DFT results

When CaNiGe$_2$O$_6$ (C2/c, monoclinic) (at a temperature of 300 K) is calculated with r2SCAN+U, the upper cut-off frequency enclosing 50% of the integrated spectral thermal conductivity κ(ω) is 70 cm-1 and the upper cut-off frequency enclosing 90% of the integrated spectral thermal conductivity κ(ω) is 200 cm-1.
We ran DFT-r2SCAN on Na$_{10}$Be$_4$Si$_4$O$_{17}$ (P$\bar{4}$3m, cubic) and found that its frequency ω of the strongest infrared-active mode is 926 cm-1, its IR intensity of the most intense mode is 6134 km/mol, its total IR intensity is 16729 km/mol and its wavenumber of the highest-lying longitudinal polar phonon is 1060 cm-1.
When electrons in CaBiCuS3 (P21/m) is calculated with r2SCAN + spin-orbit coupling (remark: The undoped crystal's own electrons and holes change the coefficient by 10 μV/K or more up to 10¹⁸ per cm³ at 600 K and up to 10¹⁹ at 900 K, and the second set's often at heavier doping and lower temperature too. Those values hang on the gap, and on giving electrons and holes the same relaxation time. r2SCAN usually makes a gap too narrow. HSE06 gives these bands a gap of 1.22 eV), the (PF/τ)_max (300 K) is 6.5 ×10¹⁰ W/(m K² s), the (PF/τ)_max (600 K) is 11 ×10¹⁰ W/(m K² s) and the (PF/τ)_max (900 K) is 15 ×10¹⁰ W/(m K² s).
When Ca$_5$N$_2$Se$_2$ (C2/m, monoclinic) is calculated with DFT-r2SCAN, the root-mean-square displacement of selenium atoms along a at 298 K is 0.091 angstrom, the root-mean-square displacement of selenium atoms along b at 298 K is 0.090 angstrom and the u$_{rms}$ of Se along c at 298 K is 0.112 angstrom.
When valence-band holes in TlP$_5$ (thallium pentaphosphide) (Pmc2$_1$, orthorhombic) is calculated with r2SCAN + spin-orbit coupling (remark: The undoped crystal's own electrons and holes change the coefficient by 10 μV/K or more up to 10¹⁸ per cm³ at 900 K, and the second set's often at heavier doping and lower temperature too. Those values hang on the gap, and on giving electrons and holes the same relaxation time. r2SCAN usually makes a gap too narrow. HSE06 gives these bands a gap of 1.67 eV), the S at carrier concentration 1e+18 cm⁻³ and T = 600 K is 725 μV/K, the S at carrier concentration 1e+19 cm⁻³ and T = 600 K is 526 μV/K, the S at carrier concentration 1e+20 cm⁻³ and T = 600 K is 330 μV/K and the S at carrier concentration 1e+21 cm⁻³ and T = 600 K is 147 μV/K.
When SrAg$_5$ (P6/mmm, hexagonal) is calculated with DFT-r2SCAN, the ρ(300 K) is 7.8 μΩ·cm.
We ran HSE06 + spin-orbit coupling on valence-band holes in orthorhombic silver sulphate (Fddd, orthorhombic) and found that its S at carrier concentration 1e+18 cm⁻³ and T = 300 K is 678 μV/K, its S at carrier concentration 1e+19 cm⁻³ and T = 300 K is 481 μV/K, its S at carrier concentration 1e+20 cm⁻³ and T = 300 K is 289 μV/K and its S at carrier concentration 1e+21 cm⁻³ and T = 300 K is 121 μV/K.
When n-type carriers in SiP (silicon phosphide) (R$\bar{3}$m, rhombohedral) is calculated with r2SCAN + spin-orbit coupling (remark: The undoped crystal's own electrons and holes change the coefficient by 10 μV/K or more up to 10¹⁸ per cm³ at 600 K and up to 10¹⁹ at 900 K, and the second set's often at heavier doping and lower temperature too. Those values hang on the gap, and on giving electrons and holes the same relaxation time. r2SCAN usually makes a gap too narrow. HSE06 gives these bands a gap of 1.09 eV), the peak relaxation-time-normalized power factor at room temperature with S at least 100 μV K⁻¹ in absolute value is 29 ×10¹⁰ W/(m K² s).
When In3AsTe3 (Cm) is calculated with r2SCAN+rVV10, the indium phonon band centre is 115 cm-1, the arsenic phonon band centre is 168 cm-1 and the tellurium phonon band centre is 98 cm-1.
When Eu7Cl2F12 (P-6) is calculated with DFT-r2SCAN, the √⟨u²⟩ per Cartesian component for Eu at 298 K is 0.089 angstrom, the √⟨u²⟩ per Cartesian component for Cl at 298 K is 0.105 angstrom and the √⟨u²⟩ per Cartesian component for F at 298 K is 0.109 angstrom.
When Li2SrSiO4 (P3121) is calculated with DFT-HSE06, the high-frequency dielectric constant is 2.76, the refractive index n is 1.66, the Δn is 0.005, the reflectance in the transparent region below the gap is 0.062 and the electronic polarisability is 7.96 Å³ per formula unit.
When NdSeF (P4/nmm) is calculated with DFT-HSE06, the intrinsic electrical conductivity in the a direction divided by the relaxation time at 900 K is 0.00021 ×10¹⁸ per Ω m s and the intrinsic σ/τ along c at 900 K is 4.1e-05 ×10¹⁸ per Ω m s.
We ran DFT-r2SCAN on KYW$_2$O$_8$ (potassium yttrium tungstate) (C2/c, monoclinic) and found that its spin-orbit-corrected cohesive energy E$_{coh}$ is 6.34 eV/atom.
We ran r2SCAN+rVV10 on V$_4$SiTe$_4$ (Pbam, orthorhombic) and found that its vanadium phonon band centre is 243 cm-1, its silicon phonon band centre is 421 cm-1 and its tellurium phonon band centre is 108 cm-1.
We ran DFT-r2SCAN on Be$_2$Ge$_2$As$_3$P (C2, monoclinic) (remark: signs depend on the cell's orientation) and found that its piezoelectric strain coefficient d$_{14}$ is -1.1 pC/N, its piezoelectric strain coefficient d$_{16}$ is 1.6 pC/N, its piezoelectric strain coefficient d$_{21}$ is 0.9 pC/N, its piezoelectric strain coefficient d$_{22}$ is 0.0 pC/N, its piezoelectric strain coefficient d$_{23}$ is -0.6 pC/N and its piezoelectric strain coefficient d$_{25}$ is -1.4 pC/N.
We ran DFT-r2SCAN on SrPdTeO$_6$ (P312, trigonal) and found that its strontium phonon band centre is 129 cm-1, its palladium phonon band centre is 270 cm-1, its tellurium phonon band centre is 250 cm-1 and its oxygen phonon band centre is 465 cm-1.